Calculations on a Si dangling bond (backed by three O) with added F near the interface of SiO2 on Si(110) (model 2) (3.5 Å into the amorphous SiO2 from interface 1) with HISS (remark: one site in one model; shallow levels aren't counted; a lower structure may be missing) yield a charge state stable for all Fermi levels in the Si band gap of 0.00 e.